First-principles data

At the B3LYP-D4/C-PCM level, the intermediate in the aqueous cleavage of the Si-O bond of Si(OH)F2-OSiH3 (a cluster model of SiO2) by HF with HCl (3 further explicit waters, etchant at 1 mol/L, its parts already together, associative path; at this point: adduct) shows a r(Si–O_leaving) of 1.681 Å.
According to B3LYP-D4/C-PCM, the second intermediate in the aqueous cleavage of the Si-O bond of Si(OSiH3)(OH)F-OSiH3 (a cluster model of SiO2) by HF with H3O⁺ (3 further explicit waters, etchant at 1 mol/L, its parts already together, associative path; at this point: adduct) has a r(Si–O_leaving) of 1.863 Å.
At the B3LYP-D4/C-PCM level, the third transition state in the aqueous cleavage of the Si-O bond of Si(OSiH3)2F-OSiH3 (a cluster model of SiO2) by water (helped by F⁻) (3 further explicit waters, etchant at 1 mol/L, associative path; at this point: Si-O breaks and H transfer) shows a r(Si–O_leaving) of 1.938 Å and an imaginary frequency magnitude of 100 1/cm.
According to B3LYP-D4/C-PCM, the first transition state in the aqueous cleavage of the Si-O bond of SiF3-OSi(OH)2F (a cluster model of SiO2) by OH⁻ (3 further explicit waters, etchant at 1 mol/L, associative path; at this point: Si-O forms) (remark: the vibrations don't confirm a saddle) has a r(Si–O_leaving) of 1.578 Å, an imaginary frequency magnitude of 23 1/cm, a forming Si–O bond distance of 2.743 Å and an angle between the forming bond and the leaving-group bond of 82 °.
According to B3LYP-D4/C-PCM, the first intermediate in the aqueous cleavage of the Si-O bond of Si(OH)2F-OSiH3 (a cluster model of SiO2) by H2O2 (keeping its O-O bond) (3 further explicit waters, etchant at 1 mol/L, associative path; at this point: adduct) has a r(Si–O_leaving) of 1.665 Å.
At the B3LYP-D4/C-PCM level, the first intermediate in the aqueous cleavage of the Si-O bond of Si(NH2)2(OH)-OSiH3 (a cluster model of silicon oxynitride) by water (helped by H3PO4) (3 further explicit waters, etchant at 1 mol/L, associative path; at this point: adduct) shows a r(Si–O_leaving) of 1.661 Å.
According to B3LYP-D4/C-PCM, the first transition state in the aqueous cleavage of the Si-O bond of SiF3-OSi(OH)3 (a cluster model of SiO2) by F⁻ with NH4⁺ (3 further explicit waters, etchant at 1 mol/L, its parts already together, associative path; at this point: Si-F forms) has a r(Si–O_leaving) of 1.583 Å, an imaginary frequency magnitude of 77 1/cm, a forming Si–F bond distance of 2.561 Å and an angle between the forming bond and the leaving-group bond of 80 °.
According to B3LYP-D4/C-PCM, the second transition state (TS2) on the pathway in which HF2⁻ attacks Si(OH)F2-OSiH3 (a cluster representing SiO2) in water and breaks its Si–O bond (6 further explicit waters, etchant at 1 mol/L, associative path; at this point: Si-F forms and H transfer) has a r(Si–O_leaving) of 1.673 Å, an imaginary frequency magnitude of 84 1/cm, a forming Si–F bond distance of 2.544 Å and an angle between the forming bond and the leaving-group bond of 175 °.
At the B3LYP-D4/C-PCM level, the reaction intermediate for cleavage of the Si–O bond in Si(OH)3-OSiH3 (SiO2 cluster model) by HCl in aqueous solution (3 further explicit waters, etchant at 1 mol/L, its parts already together, associative path; at this point: adduct) (remark: a structure keeps a stray imaginary mode) shows a r(Si–O_leaving) of 1.839 Å, a new-bond length d(Si–Cl) of 2.315 Å and an angle between the newly formed bond and the leaving-group bond of 178 °.
At the B3LYP-D4/C-PCM level, the first transition state in the aqueous cleavage of the Si-O bond of Si(NHSiH3)2(OH)-OSiH3 (a cluster model of silicon oxynitride) by OH⁻ (3 further explicit waters, etchant at 1 mol/L, associative path; at this point: Si-O forms) shows a r(Si–O_leaving) of 1.663 Å, an imaginary frequency magnitude of 139 1/cm, a forming Si–O bond distance of 2.632 Å and an angle between the forming bond and the leaving-group bond of 176 °.
At the B3LYP-D4/C-PCM level, the second transition state for Si–O bond cleavage by aqueous F⁻ in the SiO2 cluster model Si(OH)F2-OSiH3 (6 further explicit waters, etchant at 1 mol/L, associative path; at this point: Si-O forms) shows a r(Si–O_leaving) of 1.666 Å, an imaginary frequency magnitude of 46 1/cm, a forming Si–O bond distance of 2.774 Å and an angle between the forming bond and the leaving-group bond of 175 °.
According to B3LYP-D4/C-PCM, the first TS in the aqueous-phase, NH3-promoted hydrolysis of the Si-O bond of SiO2 modeled as the cluster SiF3-OSi(OH)3 (3 further explicit waters, etchant at 1 mol/L, associative path; at this point: Si-O forms) has a r(Si–O_leaving) of 1.580 Å, an imaginary frequency magnitude of 55 1/cm, a forming Si–O bond distance of 2.612 Å and an angle between the forming bond and the leaving-group bond of 82 °.
At the B3LYP-D4/C-PCM level, the intermediate in the aqueous cleavage of the Si-O bond of Si(OH)3-OB(OH)3⁻ (a cluster model of borosilicate glass) by HF (3 further explicit waters, etchant at 1 mol/L, associative path; at this point: adduct) shows a r(Si–O_leaving) of 1.896 Å, a new-bond length d(Si–F) of 1.704 Å and an angle between the newly formed bond and the leaving-group bond of 177 °.
At the B3LYP-D4/C-PCM level, the first transition state in the aqueous cleavage of the Si-O bond of Si(OH)3-OGe(OH)3 (a cluster model of SiGe's oxide) by HF (3 further explicit waters, etchant at 1 mol/L, associative path; at this point: Si-F forms and H transfer) shows a r(Si–O_leaving) of 1.646 Å, an imaginary frequency magnitude of 176 1/cm, a forming Si–F bond distance of 2.177 Å and an angle between the forming bond and the leaving-group bond of 82 °.
According to B3LYP-D4/C-PCM, the fifth intermediate in the aqueous cleavage of the Si-O bond of Si(OSiH3)F2-OSiH3 (a cluster model of SiO2) by acid hydrolysis with H3O⁺ (3 further explicit waters, etchant at 1 mol/L, associative path; at this point: adduct) has a r(Si–O_leaving) of 1.887 Å.
According to B3LYP-D4/C-PCM, the fourth transition state in the aqueous cleavage of the Si-O bond of SiF3-OB(OH)3⁻ (a cluster model of borosilicate glass) by HF with H3O⁺ (3 further explicit waters, etchant at 1 mol/L, its parts already together, associative path; at this point: H transfer) has a r(Si–O_leaving) of 1.894 Å and an imaginary frequency magnitude of 566 1/cm.
According to ωB97X-D3(BJ), the product-complex minimum on the gas-phase potential energy surface for H2O + Si(OCH3)(OSiH3)3 → CH3OH + Si(OH)(OSiH3)3 (singlet; second reactant: a molecular model of a methoxy group; surface modeled: silica) has a Si–O distance (bond formed in the reaction) of 1.65 Å and a silicon-oxygen bond order from Mayer analysis for the bond that the reaction forms of 1.24.
According to B3LYP-D4/C-PCM, the transition state in the aqueous cleavage of the Si-O bond of Si(CH3)2F-OSiH3 (a cluster model of a low-k organosilicate) by HF with H3O⁺ (3 further explicit waters, etchant at 1 mol/L, its parts already together, direct path with no adduct; at this point: Si-F forms, Si-O breaks and 3 H transfers) has a r(Si–O_leaving) of 1.766 Å, an imaginary frequency magnitude of 210 1/cm, a forming Si–F bond distance of 2.112 Å and an angle between the forming bond and the leaving-group bond of 171 °.
At the B3LYP-D4/C-PCM level, the TS1 structure for attack of HF on SiF3-OSi(OH)F2 (a molecular model of SiO2) leading to Si–O cleavage in water (3 further explicit waters, etchant at 1 mol/L, associative path; at this point: Si-F forms and H transfer) shows a r(Si–O_leaving) of 1.601 Å, an imaginary frequency magnitude of 140 1/cm, a forming Si–F bond distance of 2.409 Å and an angle between the forming bond and the leaving-group bond of 80 °.
According to B3LYP-D4/C-PCM, the second transition state in the aqueous cleavage of the Si-O bond of Si(OH)3-OSi(OH)3 (a cluster model of SiO2) by acid hydrolysis with H3O⁺ (2 further explicit waters, etchant at 1 mol/L, associative path; at this point: Si-O breaks and H transfer) has a r(Si–O_leaving) of 2.224 Å and an imaginary frequency magnitude of 126 1/cm.
At the ωB97X-D3(BJ) level, the TS for the gas-phase reaction of Si(OCH3)3(CH2CH2CH3) with SiH3OH to give Si(OCH3)2(OSiH3)(CH2CH2CH3) and CH3OH (singlet path; second reactant: a molecular model of a lone silanol, in its smallest model; surface modeled: silica) shows a d(Si–O) of the breaking bond of 1.83 Å, a Mayer bond order of the breaking Si–O bond of 0.75, a d(H–O) of the breaking bond of 1.27 Å, a Mayer bond order of the breaking H–O bond of 0.36, a forming Si–O bond length of 1.94 Å and a Mayer bond order (MBO) of the Si–O bond being formed of 0.66.
At the B3LYP-D4/C-PCM level, the first transition state in the aqueous cleavage of the Si-O bond of Si(OH)2F-OSiH3 (a cluster model of SiO2) by HF with acetic acid (3 further explicit waters, etchant at 1 mol/L, its parts already together, associative path; at this point: Si-F forms) shows a r(Si–O_leaving) of 1.618 Å, an imaginary frequency magnitude of 135 1/cm, a forming Si–F bond distance of 2.378 Å and an angle between the forming bond and the leaving-group bond of 80 °.
According to B3LYP-D4/C-PCM, the first transition state in the aqueous cleavage of the Si-O bond of Si(OSiH3)3-OH (a cluster model of SiO2) by HF with H3PO4 (3 further explicit waters, etchant at 1 mol/L, its parts already together, associative path; at this point: Si-F forms and H transfer) has a r(Si–O_leaving) of 1.670 Å, an imaginary frequency magnitude of 156 1/cm, a forming Si–F bond distance of 2.118 Å and an angle between the forming bond and the leaving-group bond of 82 °.
According to B3LYP-D4/C-PCM, the second intermediate in the aqueous cleavage of the Si-O bond of Si(OSiH3)(OH)2-OSiH3 (a cluster model of SiO2) by water (helped by H2PO4⁻) (3 further explicit waters, etchant at 1 mol/L, associative path; at this point: adduct) has a r(Si–O_leaving) of 1.777 Å.
According to B3LYP-D4/C-PCM, the second transition state in the aqueous cleavage of the Si-O bond of Si(OH)2(O⁻)-OSiH3 (a cluster model of SiO2 in an alkali) by HF with H3O⁺ (3 further explicit waters, etchant at 1 mol/L, its parts already together, associative path; at this point: H transfer) has a r(Si–O_leaving) of 1.894 Å and an imaginary frequency magnitude of 470 1/cm.
At the B3LYP-D4/C-PCM level, the second transition state in the aqueous cleavage of the Si-O bond of Si(CH3)2(OH)-OSiH3 (a cluster model of a low-k organosilicate) by OH⁻ (3 further explicit waters, etchant at 1 mol/L, associative path; at this point: Si-O breaks) shows a r(Si–O_leaving) of 2.297 Å and an imaginary frequency magnitude of 154 1/cm.
According to B3LYP-D4/C-PCM, the 1st TS for Si-O cleavage with H2F3⁻(aq) as the etching species and the Si(OSiH3)2F-OSiH3 cluster standing in for SiO2 (3 further explicit waters, etchant at 1 mol/L, associative path; at this point: Si-F forms and H transfer) has a r(Si–O_leaving) of 1.634 Å, an imaginary frequency magnitude of 150 1/cm, a forming Si–F bond distance of 2.248 Å and an angle between the forming bond and the leaving-group bond of 83 °.
At the ωB97X-D3(BJ) level, gaseous Si(OMe) (name: methoxosilicon) shows a R_Si–O of 1.638 Å.
At the ωB97X-D3(BJ) level, the gas-phase reaction Si(CH3)3(N(CH3)2) + HOSiH2OSiH2OH → Si(CH3)3(OSiH2OSiH2OH) + HN(CH3)2 (second reactant: a molecular model of a pair of neighbouring silanols; surface modeled: silica) shows a newly formed Si–O bond distance in product 1 of 1.66 Å, a Mayer bond order between the newly bonded Si and O atoms in the first product of 1.02, a Hirshfeld partial charge on Si at the reaction center of the first product of 0.45 e, a length of the new hydrogen–nitrogen bond in the second reaction product of 1.01 Å and a Mayer bond order of the second product's new hydrogen–nitrogen bond of 0.98.
At the B3LYP-D4/C-PCM level, the second intermediate in the aqueous cleavage of the Si-O bond of SiF3-OSi(OH)F2 (a cluster model of SiO2) by F⁻ (3 further explicit waters, etchant at 1 mol/L, associative path; at this point: adduct) shows a r(Si–O_leaving) of 1.754 Å.
At the B3LYP-D4/C-PCM level, the 1st TS for Si-O cleavage with H2F3⁻(aq) as the etching species and the Si(OH)F2-OSiH3 cluster standing in for SiO2 (3 further explicit waters, etchant at 1 mol/L, associative path; at this point: Si-F forms and 2 H transfers) shows a r(Si–O_leaving) of 1.610 Å, an imaginary frequency magnitude of 166 1/cm, a forming Si–F bond distance of 2.370 Å and an angle between the forming bond and the leaving-group bond of 79 °.
At the ωB97X-D3(BJ) level, gaseous Si(O)HMe (name: hydrido(methyl)oxosilicon) shows a R_Si–O of 1.517 Å, a distance from the silicon centre to a ligand hydrogen atom of 1.485 Å, a R_Si–C of 1.849 Å, a ∠C–Si–H of 111 °, a ∠C–Si–O of 126 ° and a ∠H–Si–O of 122 °.